Q: What does LDA+SOC give for Hf2Cu2GeSiBiSb (I2_12_12_1) (remark: doubtful: it includes the strain energy of another functional's geometry)?
A: The Hf2Cu2GeSiSb2–Hf2Cu2GeSiBi2 mixing energy (P-4m2 endmembers as reference) is 4.346 meV/atom.